compound, case, functional, remark, distance from Ag to its nearest atom [Å]
interstitial Ag in amorphous HfSiO4, "q = -1, ensemble mean over amorphous models, lowest-energy site in each", r2SCAN, this method missed its lab check; a learned potential made the glass, 2.60